ordered Ge$_{0.25}$Si$_{0.75}$C in Cm / DFT-PBEsol / volume 10.8 A^3/atom
NbTiO4 in Pmn21 / DFT-r2SCAN (remark: doubtful) / density of states within about 0.4 eV of the Fermi energy 0.408 states/eV per atom